r2SCAN predicts that rhombohedral TlLuO₂ in R3̄m has a density of 10.59 g cm⁻³, an E_compound − E_competing phases of 104 meV/atom and a cohesive energy of 5.58 eV atom⁻¹.
Boltzmann equation in PET-MAD, on a structure that the potential relaxed and DFT didn't predicts that tetragonal HfF₄ in I4₁/amd (temperature: 300) has a ratio of coherences' conductivity κ_C to total lattice thermal conductivity at 300 K (Boltzmann equation, machine-learned force field) of 12 %, a fractional four-phonon scattering rate Γ_4/Γ_tot of heat-carrying phonons at 300 K from the Boltzmann transport equation (BTE) using an ML interatomic potential of 21 % and a MFP below which phonons contribute 50% of κ_lat at 300 K (ML potential, BTE) of 16.3 nm.
r2SCAN predicts that orthorhombic AuTl₂As in Cmcm has a net magnetization of 0.00 μ_B/atom.
r2SCAN predicts that monoclinic Na₂PdO₃ in C2/m has a high-frequency dielectric constant of 5.57, a frequency of the lowest Γ-point optical mode of 142 cm^-1, a highest zone-centre vibrational frequency including the LO shift of 599 cm^-1, a lowest polar phonon frequency of 142 cm^-1 and a static birefringence of 0.75.